Ba7Pd4Pt in Cm, #8 | DFT (r2SCAN) | elastic constant C11: 41.3 GPa | elastic constant C12: 21.3 GPa | elastic constant C13: 17.7 GPa | elastic constant C22: 43.8 GPa | elastic constant C23: 14.6 GPa | elastic constant C33: 41.5 GPa